Simulation summary

We ran r2SCAN+U on KSr5Mn6O18 (P63/mcm) and found that its magnetization M is 0.0 Bohr magnetons per atom.